DFT results

Within DFT (r2SCAN), Ta<sub>2</sub>Ba<sub>2</sub>O<sub>7</sub> (Imma, orthorhombic) is found to have a volume of 14.9 Å³ per atom. Within DFT (PBEsol), AgTe<sub>2</sub>Se (I4/mmm, tetragonal) (uniaxial [001] strain of -1.5%) is found to have a volume of 24.7 Å³ per atom. ordered AlP<sub>0.5</sub>As<sub>0.5</sub> (R3m, rhombohedral) (under an applied pressure of 6 GPa) was studied in GFN1-xTB (tight binding), where its volume equals 20.0 Å³ per atom. Cd2SeTe (P-4m2) (+3% biaxial strain in the (001) plane) was studied in PET-MAD-S 1.6 (machine-learned potential), where its volume equals 32.5 Å³ per atom.